Calculated properties

When C6H8Tl2O4 [P-1] is calculated with rVV10, the m_e* is 0.86 m0.
When Cd4BeS5 [R3m] is calculated with r²SCAN, the m_e* is 0.19 m0.
When B4SbAsP2 [Pm] (+3% shear strain between [010] and [001]) is calculated with GFN1-xTB (tight binding), the m_e* is 0.53 m0.
When AuInS2 [P42/m] (+0.5% biaxial strain in the (001) plane) is calculated with HSE06, the m_e* is 1.18 m0.